| Crystal | Space group | Theory | Remark | Result |
|---|---|---|---|---|
| NdThP3Se | P21/m | HSE | 4f levels left out | calculated band gap E_g 0.19 eV |
| triclinic Ca1 Se3 Si1 | P-1, No. 2 | r²SCAN | - | E_f -1.19 eV/atom |